Calculated properties

| compound | space group | theory | remark | mixing energy relative to BeCu2SiSe4 and BeCu2GeSe4 in the Amm2 structure [meV per atom] |
|---|---|---|---|---|
| Be2 Cu4 Ge1 Se8 Si1 | Imm2, no. 44 | HSE06 hybrid DFT | doubtful: it includes the strain energy of another functional's geometry | -0.282 |